Simulation summary

1. tetragonal ordered Cs₀.₅Li₀.₅I (P4/nmm, #129), uniaxial strain ∥ [001]: +3%: r2SCAN a 5.609 Å, lattice parameter c 10.97 Å, mass per unit volume 3.788 g/cc, mean distance to the closest neighbouring atom 3.116 Å, distance from lithium to the closest atom in its first coordination shell 2.753 Å, maximum first-shell Li–neighbour separation r_max 2.963 Å
2. BeCdSn2As4 (I-4): r2SCAN formation energy per atom -0.21 eV per atom
3. tetragonal ordered Sr₀.₅Ca₀.₅NbNO₂ (I4mm, #107): r2SCAN theoretical band-gap energy 2.27 eV
4. AuAl (Pnma): PBEsol atomic volume 17.0 A^3/atom
5. monoclinic LiSeO₃F (C2/m, #12): rev-vdW-DF2 (remark: doubtful: it includes the strain energy of another functional's geometry) formation energy per atom -1.33 eV per atom
6. cubic Y-Hf-In-Ga compound YHfInGa (F-43m, #216): r2SCAN mass per unit volume 8.451 g/cc, mean distance to the closest neighbouring atom 3.067 Å, a 7.082 Å, Hf-site bond length averaged over the 8 nearest neighbours 3.067 Å
7. rhombohedral Ba₃As₂O₈ (R-3m, #166): HSE06+BSE exciton binding energy (lowest direct state) 1.311 eV, index of refraction at 589 nm (excitons included) 1.862
8. cubic CaSrMgMoO₆ (F-43m, #216): PBEsol lowest zone-centre optic mode frequency (negative when imaginary) -186.5 1/cm, ⟨ε_∞⟩ 4.997, orientationally averaged refractive index in the long-wavelength limit 2.235, linear birefringence (e-ray index minus o-ray index) 0.000
9. L21 YAu₂In: RPA@r2SCAN formation energy per atom -0.75 eV per atom
10. rhombohedral strontium indium phosphide SrIn₂P₂ (R-3m, #166): r2SCAN effective mass of electrons 0.10 m_e
11. tetragonal barium tantalum tin oxide Ba₂TaSnO₆ (P4/mmm, #123), uniaxial strain ∥ [110]: +0.75%: r2SCAN density of states within about 0.2 eV of the Fermi energy 0.097 states/eV per atom, energy difference ΔE with respect to the unstrained lattice 0.558 meV atom⁻¹, stress along the uniaxial loading direction (positive for tension) 1.644 GPa
12. tetragonal In₂BP₃ (I-4m2, #119), uniaxial strain ∥ [001]: -1.5%: HSE06 theoretical band-gap energy 1.04 eV
13. orthorhombic tungsten vanadium boride W₂VB₄ (Immm, #71): HSE06 elastic Debye temperature θ_D 694.8 K
14. tetragonal Mo-Zn compound MoZn₈ (I4/mmm, #139): r2SCAN lowest zone-centre optic mode frequency (negative when imaginary) 87.53 1/cm
15. rhombohedral Ni-Cu-In compound NiCu₂In₄ (R-3m, #166), (0001) in-plane biaxial strain of +1%: r2SCAN density of states within about 0.2 eV of the Fermi energy 0.420 states/eV per atom, energy difference ΔE with respect to the unstrained lattice 0.998 meV atom⁻¹, mean in-plane stress σ_∥ (positive = tensile) 0.921 GPa
16. tetragonal La-In-Al compound LaIn₂Al₂ (I4/mmm, #139): vdW-DF3-opt2 theoretical band-gap energy 0.00 eV